Calculations on HfZrTiGeO8 (P222) with vdW-DF-cx (remark: doubtful: it includes the strain energy of another functional's geometry) yield a ΔH_mix relative to HfZrTi2O8 (P422) and HfZrGe2O8 (P422) of -17.25 meV atom⁻¹.